DFT results

At the r2SCAN+rVV10 level, Fr5PdO2Se (space group P4/mmm) shows an intraband plasma frequency of 0.84 eV, an rms band velocity at the Fermi level of 1.66 ×10⁵ m/s, a product of electrical resistivity ρ and carrier mean free path λ of 118 ×10⁻¹⁶ Ω m², a lowest plasma frequency ωp of 0.17 eV, an ωp,max of 1.02 eV and an electrical resistivity times electron mean free path (ρ·λ) for transport along the best axis of 79.7 ×10⁻¹⁶ Ω m².
According to r²SCAN, Ti2AgSn (space group P4/mmm, No. 123) has an intraband plasma frequency of 3.02 eV, an rms band velocity at the Fermi level of 4.70 ×10⁵ m/s, a product of electrical resistivity ρ and carrier mean free path λ of 26.9 ×10⁻¹⁶ Ω m², a lowest plasma frequency ωp of 1.29 eV, an ωp,max of 3.58 eV and an electrical resistivity times electron mean free path (ρ·λ) for transport along the best axis of 20.0 ×10⁻¹⁶ Ω m².
At the r²SCAN level, Mg2Ni3Si5 (space group Cmc21, No. 36) shows an intraband plasma frequency of 3.88 eV, an rms band velocity at the Fermi level of 5.42 ×10⁵ m/s, a product of electrical resistivity ρ and carrier mean free path λ of 19.0 ×10⁻¹⁶ Ω m², a lowest plasma frequency ωp of 2.33 eV, an ωp,max of 5.28 eV and an electrical resistivity times electron mean free path (ρ·λ) for transport along the best axis of 10.5 ×10⁻¹⁶ Ω m².
According to r²SCAN, Ti3TaC2 (space group R-3m, No. 166) has an intraband plasma frequency of 3.75 eV, an rms band velocity at the Fermi level of 3.08 ×10⁵ m/s, a product of electrical resistivity ρ and carrier mean free path λ of 12.0 ×10⁻¹⁶ Ω m², a lowest plasma frequency ωp of 3.66 eV, an ωp,max of 3.94 eV and an electrical resistivity times electron mean free path (ρ·λ) for transport along the best axis of 10.3 ×10⁻¹⁶ Ω m².
According to r²SCAN, La3Ru2Pd (space group P4/mmm, No. 123) has an intraband plasma frequency of 3.90 eV, an rms band velocity at the Fermi level of 5.98 ×10⁵ m/s, a product of electrical resistivity ρ and carrier mean free path λ of 20.3 ×10⁻¹⁶ Ω m², a lowest plasma frequency ωp of 2.10 eV, an ωp,max of 4.54 eV and an electrical resistivity times electron mean free path (ρ·λ) for transport along the best axis of 15.2 ×10⁻¹⁶ Ω m².
According to r²SCAN, YB4 (space group P4/mbm, No. 127) has an intraband plasma frequency of 3.33 eV, an rms band velocity at the Fermi level of 6.63 ×10⁵ m/s, a product of electrical resistivity ρ and carrier mean free path λ of 31.0 ×10⁻¹⁶ Ω m², a lowest plasma frequency ωp of 2.92 eV, an ωp,max of 4.04 eV and an electrical resistivity times electron mean free path (ρ·λ) for transport along the best axis of 21.3 ×10⁻¹⁶ Ω m².
At the r²SCAN level, Mn2Ni9In (space group P4/mmm, No. 123) shows an intraband plasma frequency of 4.98 eV, an rms band velocity at the Fermi level of 4.58 ×10⁵ m/s, a product of electrical resistivity ρ and carrier mean free path λ of 10.7 ×10⁻¹⁶ Ω m², a lowest plasma frequency ωp of 4.69 eV, an ωp,max of 5.11 eV and an electrical resistivity times electron mean free path (ρ·λ) for transport along the best axis of 9.61 ×10⁻¹⁶ Ω m².
According to r²SCAN, BaAg2Al (space group R-3m, No. 166) has an intraband plasma frequency of 5.10 eV, an rms band velocity at the Fermi level of 7.43 ×10⁵ m/s, a product of electrical resistivity ρ and carrier mean free path λ of 15.9 ×10⁻¹⁶ Ω m², a lowest plasma frequency ωp of 1.94 eV, an ωp,max of 6.10 eV and an electrical resistivity times electron mean free path (ρ·λ) for transport along the best axis of 11.5 ×10⁻¹⁶ Ω m².
At the r²SCAN level, ScZr3C2 (space group P-3m1, No. 164) shows an intraband plasma frequency of 2.32 eV, an rms band velocity at the Fermi level of 2.70 ×10⁵ m/s, a product of electrical resistivity ρ and carrier mean free path λ of 25.6 ×10⁻¹⁶ Ω m², a lowest plasma frequency ωp of 2.23 eV, an ωp,max of 2.51 eV and an electrical resistivity times electron mean free path (ρ·λ) for transport along the best axis of 22.9 ×10⁻¹⁶ Ω m².
According to r²SCAN, Zr6TiSb2 (space group P-62m, No. 189) has an intraband plasma frequency of 1.36 eV, an rms band velocity at the Fermi level of 1.94 ×10⁵ m/s, a product of electrical resistivity ρ and carrier mean free path λ of 59.6 ×10⁻¹⁶ Ω m², a lowest plasma frequency ωp of 1.26 eV, an ωp,max of 1.53 eV and an electrical resistivity times electron mean free path (ρ·λ) for transport along the best axis of 46.5 ×10⁻¹⁶ Ω m².
According to r²SCAN, ScIr4B4 (space group P42/nmc) has an intraband plasma frequency of 3.76 eV, an rms band velocity at the Fermi level of 3.92 ×10⁵ m/s, a product of electrical resistivity ρ and carrier mean free path λ of 15.0 ×10⁻¹⁶ Ω m², a lowest plasma frequency ωp of 2.75 eV, an ωp,max of 4.18 eV and an electrical resistivity times electron mean free path (ρ·λ) for transport along the best axis of 12.5 ×10⁻¹⁶ Ω m².
At the r2SCAN+rVV10 level, Y6BiSb3Te2 (space group C2/m, No. 12) shows an intraband plasma frequency of 3.82 eV, an rms band velocity at the Fermi level of 7.51 ×10⁵ m/s, a product of electrical resistivity ρ and carrier mean free path λ of 25.8 ×10⁻¹⁶ Ω m², a lowest plasma frequency ωp of 3.67 eV, an ωp,max of 3.93 eV and an electrical resistivity times electron mean free path (ρ·λ) for transport along the best axis of 24.5 ×10⁻¹⁶ Ω m².
According to r²SCAN, HfCu5Zn7 (space group Imm2, No. 44) has an intraband plasma frequency of 4.56 eV, an rms band velocity at the Fermi level of 5.01 ×10⁵ m/s, a product of electrical resistivity ρ and carrier mean free path λ of 12.8 ×10⁻¹⁶ Ω m², a lowest plasma frequency ωp of 4.35 eV, an ωp,max of 4.95 eV and an electrical resistivity times electron mean free path (ρ·λ) for transport along the best axis of 11.7 ×10⁻¹⁶ Ω m².
At the r²SCAN level, Mg2HfZr3N6 (space group C2/m, No. 12) shows an intraband plasma frequency of 4.81 eV, an rms band velocity at the Fermi level of 6.72 ×10⁵ m/s, a product of electrical resistivity ρ and carrier mean free path λ of 14.8 ×10⁻¹⁶ Ω m², a lowest plasma frequency ωp of 4.49 eV, an ωp,max of 5.01 eV and an electrical resistivity times electron mean free path (ρ·λ) for transport along the best axis of 14.2 ×10⁻¹⁶ Ω m².
According to r²SCAN, La4NiAu3 (space group Pmm2) has an intraband plasma frequency of 3.85 eV, an rms band velocity at the Fermi level of 4.25 ×10⁵ m/s, a product of electrical resistivity ρ and carrier mean free path λ of 15.1 ×10⁻¹⁶ Ω m², a lowest plasma frequency ωp of 3.46 eV, an ωp,max of 4.17 eV and an electrical resistivity times electron mean free path (ρ·λ) for transport along the best axis of 13.8 ×10⁻¹⁶ Ω m².
According to r²SCAN, La2SbO2 (space group I4/mmm) has an intraband plasma frequency of 4.06 eV, an rms band velocity at the Fermi level of 9.31 ×10⁵ m/s, a product of electrical resistivity ρ and carrier mean free path λ of 27.7 ×10⁻¹⁶ Ω m², a lowest plasma frequency ωp of 0.29 eV, an ωp,max of 4.97 eV and an electrical resistivity times electron mean free path (ρ·λ) for transport along the best axis of 18.5 ×10⁻¹⁶ Ω m².
At the r²SCAN level, Gd5Si4 (space group Pnma) shows an intraband plasma frequency of 1.37 eV, an rms band velocity at the Fermi level of 2.20 ×10⁵ m/s, a product of electrical resistivity ρ and carrier mean free path λ of 63.2 ×10⁻¹⁶ Ω m², a lowest plasma frequency ωp of 1.10 eV, an ωp,max of 1.58 eV and an electrical resistivity times electron mean free path (ρ·λ) for transport along the best axis of 50.1 ×10⁻¹⁶ Ω m².
According to r²SCAN, La2Mn2Co15 (space group R-3m, No. 166) has an intraband plasma frequency of 3.00 eV, an rms band velocity at the Fermi level of 3.02 ×10⁵ m/s, a product of electrical resistivity ρ and carrier mean free path λ of 21.8 ×10⁻¹⁶ Ω m², a lowest plasma frequency ωp of 2.91 eV, an ωp,max of 3.05 eV and an electrical resistivity times electron mean free path (ρ·λ) for transport along the best axis of 21.5 ×10⁻¹⁶ Ω m².
At the r²SCAN level, CeFe2Si2 (space group I4/mmm, No. 139) shows an intraband plasma frequency of 1.92 eV, an rms band velocity at the Fermi level of 2.08 ×10⁵ m/s, a product of electrical resistivity ρ and carrier mean free path λ of 35.0 ×10⁻¹⁶ Ω m², a lowest plasma frequency ωp of 1.79 eV, an ωp,max of 2.14 eV and an electrical resistivity times electron mean free path (ρ·λ) for transport along the best axis of 34.4 ×10⁻¹⁶ Ω m².
At the r²SCAN level, Ta4MoCr (space group P4/mmm, No. 123) shows an intraband plasma frequency of 5.86 eV, an rms band velocity at the Fermi level of 5.20 ×10⁵ m/s, a product of electrical resistivity ρ and carrier mean free path λ of 7.91 ×10⁻¹⁶ Ω m², a lowest plasma frequency ωp of 3.30 eV, an ωp,max of 6.79 eV and an electrical resistivity times electron mean free path (ρ·λ) for transport along the best axis of 5.85 ×10⁻¹⁶ Ω m².
According to r2SCAN+rVV10, NbTe3 (space group P21/m, No. 11) has an intraband plasma frequency of 3.88 eV, an rms band velocity at the Fermi level of 6.65 ×10⁵ m/s, a product of electrical resistivity ρ and carrier mean free path λ of 24.5 ×10⁻¹⁶ Ω m², a lowest plasma frequency ωp of 1.05 eV, an ωp,max of 6.00 eV and an electrical resistivity times electron mean free path (ρ·λ) for transport along the best axis of 12.1 ×10⁻¹⁶ Ω m².
At the r²SCAN level, GdOsB2 (space group Pnma, No. 62) shows an intraband plasma frequency of 2.22 eV, an rms band velocity at the Fermi level of 2.49 ×10⁵ m/s, a product of electrical resistivity ρ and carrier mean free path λ of 27.1 ×10⁻¹⁶ Ω m², a lowest plasma frequency ωp of 1.88 eV, an ωp,max of 2.45 eV and an electrical resistivity times electron mean free path (ρ·λ) for transport along the best axis of 22.0 ×10⁻¹⁶ Ω m².
At the r²SCAN level, Ru5Si3 (space group Pbam, No. 55) shows an intraband plasma frequency of 3.05 eV, an rms band velocity at the Fermi level of 2.63 ×10⁵ m/s, a product of electrical resistivity ρ and carrier mean free path λ of 15.8 ×10⁻¹⁶ Ω m², a lowest plasma frequency ωp of 2.40 eV, an ωp,max of 4.01 eV and an electrical resistivity times electron mean free path (ρ·λ) for transport along the best axis of 10.1 ×10⁻¹⁶ Ω m².
At the r²SCAN level, TaPd12Au3 (space group P4/mmm) shows an intraband plasma frequency of 3.91 eV, an rms band velocity at the Fermi level of 3.50 ×10⁵ m/s, a product of electrical resistivity ρ and carrier mean free path λ of 14.0 ×10⁻¹⁶ Ω m², a lowest plasma frequency ωp of 3.30 eV, an ωp,max of 4.19 eV and an electrical resistivity times electron mean free path (ρ·λ) for transport along the best axis of 12.3 ×10⁻¹⁶ Ω m².